DFT results

Crystal & Symmetry & System & Method & Result \\
\hline
zinc-blende SiGe & #216 & +2.25% [110] uniaxial strain, lateral dimensions fixed & Tersoff (force field) & lowest optical phonon frequency at Γ (imaginary shown as negative) 425.2 cm-1 \\
AgAu$_3$C$_4$N$_4$S$_4$ & #6 & - & PBEsol & maximum zone-centre phonon frequency ω$_{max}$ of the modelled cell 2152 cm-1 \\